ωB97M-V/SMD//B3LYP-D4 predicts that the aqueous cleavage of the Si-O bond of Si(OH)3-OHf(OH)3 (a cluster model of a silicate of Hf) by water (helped by H3PO4) (3 further explicit waters, etchant at 1 mol/L, associative path) (remark: this method missed its lab check; the metal has fewer neighbors than in many solids, so may react far more easily than its film; the metal may hold too few waters; forms with a further bridge, which can be much lower, were left out) has a gas-phase electronic part of the Gibbs energy barrier at 25 °C of 139.5 kJ/mol, a continuum solvation part of the Gibbs energy barrier at 25 °C of -46.7 kJ/mol, a zero-point part of the Gibbs energy barrier at 25 °C of -12.2 kJ/mol, a thermal enthalpy part of the Gibbs energy barrier at 25 °C of -6.3 kJ/mol and an entropic (-TΔS) part of the Gibbs energy barrier at 25 °C of 12.2 kJ/mol.
RPBE//rev-vdW-DF2 predicts that the reaction SiH2CH3* → SiHCH3* + H* on Si-terminated Mo5Si3(110) (remark: not checked against measurements) has a reaction energy (each species adsorbed separately) of -0.03 eV.
DFT-r2SCAN predicts that an O atom (bonded to 3 In and 1 Zn; to 2 In and 1 Zn without the defect; 2.65 Å from the defect) at an O vacancy holding two H (charge 0; as two H on metals; the missing O was bonded to 2 In and 1 Zn; nearest metals In at 2.0 Å, In at 2.4 Å, Zn at 3.2 Å, Ga at 3.3 Å and Ga at 3.6 Å) in amorphous form of InGaZnO₄ (remark: not checked against measurements; a learned potential made the glass; with the core hole its sign may differ) has an initial-state O 1s binding-energy shift (relative to its element's mean in the defect-free film) of -0.31 eV and an initial-state O 1s binding-energy shift (relative to the same atom without the defect) of -0.06 eV.
CCSD(T)//ωB97X-D3(BJ) gives electron-impact dissociative attachment of TiCl₃(OH) gas forming TiCl₂(OH) and Cl⁻ (remark: not checked against measurements; some of this molecule's thresholds have a large triples correction) a thermochemical threshold energy at 0 K of 0.47 eV.
DFT-r2SCAN predicts that an O vacancy neighboring substitutional F on the O site in rutile SnO₂ (q = +1) (remark: such values missed their lab check) has an initial-state O 1s binding-energy shift from the perfect crystal (mean over 3 atoms 2.6 Å from the defect's centre) of 0.41 eV, an initial-state O 1s binding-energy shift from the perfect crystal (mean over 4 atoms 3.9 Å from the defect's centre) of 0.33 eV, an initial-state O 1s binding-energy shift from the perfect crystal (mean over 4 atoms 4.0 Å from the defect's centre) of 0.62 eV and an initial-state O 1s binding-energy shift from the perfect crystal (one atom 5.6 Å from the defect's centre) of 0.50 eV.
DFT-PBEsol predicts that Si substituting for Mo at the (103)[010] symmetric tilt grain boundary in C11b MoSi2 (one antisite atom per 0.99 nm²) (remark: not checked against measurements) has a Rice-Wang change in the work of separation per antisite atom (negative if embrittling) (antisite atom at its most stable site on either fracture surface) of -3.01 eV.
DFT-r2SCAN gives Hf migration by the vacancy mechanism in Ru [P63/mmc] (on Ru's site, paired with a vacancy of Ru) a Bader charge of Hf (at the transition state) of 1.62 e, a magnetic moment of Hf (at the transition state) of 0.0 μB, a relaxation volume (at the transition state) of 4.3 Å³ and a shortest Hf-Ru distance (at the transition state) of 2.66 Å.
DFT-HSE06 gives oxygen-vacancy–nitrogen complex near the interface of an amorphous Al₂O₃ film on amorphous InGa₃Zn₂O₈ (at a depth of 0.7 Å in amorphous Al₂O₃ from interface 1) (remark: one site in one model; the glass itself may hold the carrier; this method missed its lab check) a transition level above valence band of amorphous InGa3Zn2O8 (0/-1) of 2.13 eV.
harmonic transition-state theory on rev-vdW-DF2 predicts that RhCl(PF₃)₂* + AlH₂* -> Rh(PF₃)₂* + AlH₂Cl* on Al/Rh-terminated RhAl (110) (remark: this method missed its lab check on barriers; the barrier may be far too high, as the path may not begin at the reactant's lowest pose; no saddle was found on the path) has a log10 of the forward rate constant in s⁻¹ (200 °C, per site at unit coverages) of 5.8, a log10 of the forward rate constant in s⁻¹ (300 °C, per site at unit coverages) of 7.1, a log10 of the forward rate constant in s⁻¹ (400 °C, per site at unit coverages) of 8.0 and a log10 of the backward rate constant in s⁻¹ (300 °C, per site at unit coverages) of -5.9.
transition-state theory on r2SCAN+rVV10 predicts that MoCl5 adsorbed on a full inhibitor layer of (tert-butyl)(dimethylamino)dimethylsilane (bound by SiMe2(tBu)(NMe2) + H* → SiC6H15* + C2H7N; 2.1 per nm²), less one molecule per cell, on a-SiO₂ with an OH site density of 4.1 sites/nm² (1.45 nm² of surface per supercell) (remark: not checked against measurements; one patch of a glass that a learned potential made; the slab has a lower form; with estimated vibrations) has a Arrhenius activation energy of molecular desorption (400 °C) of 0.77 eV, a log10 of the prefactor of molecular desorption in s⁻¹ (400 °C) of 17.8, a log10 of the rate constant of molecular desorption in s⁻¹ (250 °C) of 10.3, a log10 of the rate constant of molecular desorption in s⁻¹ (400 °C) of 12.0 and a log10 of the rate constant of molecular desorption in s⁻¹ (550 °C) of 13.1.
DFT-r2SCAN predicts that H at an interstitial site in amorphous In-Zn oxide (In:Zn = 1:5 at. ratio) (q = +1, H attached to an O that binds Zn at 2.02 Å, 2.04 Å and 2.20 Å, with the second-nearest O 2.25 Å from H) (remark: a learned potential made the glass; this method's wavenumbers just missed their lab check) has a harmonic O-H stretch wavenumber of 3604 cm-1, a O-H bond length of 0.972 Å and a Bader charge of H of 0.57 e.
DFT-HSE06 predicts that substitutional Cu on the Ga site in β-Ga₂O₃ (charge 0, spin 1, on the Ga site with 6 O at a mean 2.00 Å, about Cs symmetry, nucleus: Ga with 6 O at 1.94 to 2.08 Å, 3.07 Å from the atom with the most spin, mean of 2 alike) has a quadrupole coupling eQVzz/h of ⁶⁹Ga of 10.9 MHz, a field-gradient asymmetry η of 0.14, a net spin on the atom (in its Voronoi cell) of -0.002 electrons, a net s spin on the atom (in its PAW sphere) of -0.002 electrons and a net p spin on the atom (in its PAW sphere) of -0.001 electrons.
r2SCAN ΔSCF on r2SCAN+rVV10 geometries gives a surface Al atom (bonded to F and 4 O, and to C of the adsorbate; 1.8 Å below the adsorbate-free surface's top heavy atom) beside intact adsorbed CO on Al₂O₃ (amorphous, 7.2 surface F per nm²) (at a coverage of 0.90/nm²) (remark: its lab check passed, but had no case like this; one small patch, and a learned potential made the glass; the surface is metastable, as it has a lower form) a core-level Al 2p3/2 binding-energy shift (relative to the substrate's own line) of 0.83 eV, an initial-state part of the Al 2p3/2 shift (relative to the substrate's own line) of 0.66 eV and a final-state (screening) part of the Al 2p3/2 shift (relative to the substrate's own line) of 0.17 eV.
HSE06 on r2SCAN geometries gives an O atom (bonded to 4 In; 2.90 Å from the defect) at interstitial H (charge -1; as H on metal; nearest metals Zn at 1.7 Å, In at 1.9 Å, Zn at 2.5 Å, Zn at 3.2 Å and In at 3.3 Å) in amorphous In-Zn oxide (In:Zn = 1:1) (remark: such values missed their lab check; a learned potential made the glass; usually not the lowest form at this charge) a quadrupole coupling C_Q of ¹⁷O of 2.26 MHz.
r2SCAN+rVV10 gives the reaction O-H* + Ru(cymene)(chd) → O-Ru(chd)(cymene·H)* (Ru(cymene)(chd) = (1,3-cyclohexadiene)(p-cymene)ruthenium) on model native oxide of Cu: Cu₂O(100), bridging OH coverage 5.6 per nm² (1.43 nm² of surface per supercell) (remark: not checked against measurements) a reaction energy (from the separated reactants to the adsorbed products) of -0.09 eV.
RPBE//rev-vdW-DF2 gives the reaction of adsorbed H₂ with adsorbed Cl to give adsorbed HCl and adsorbed H on the Si-terminated (111) surface of CoSi₂ an activation barrier from the separately adsorbed reactants of 1.15 eV.